Simulation summary

ωB97M-V//ωB97X-D3(BJ) predicts that the gas-phase dissociative electron attachment e⁻ + NbF4(NEtMe) → NbF3(NEtMe)⁻ + F (remark: not checked against measurements) has a thermochemical threshold energy at 0 K of 4.31 eV. r2SCAN-D4//ωB97X-D3(BJ) predicts that the gas-phase dissociative ionization e⁻ + Cu(acac)(PMe3) → Cu(acac)⁺ + PMe3 + 2 e⁻ (acac: acetylacetonato) (remark: not checked against measurements; the double hybrid and the other functionals disagree) has a thermochemical threshold energy at 0 K of 9.36 eV.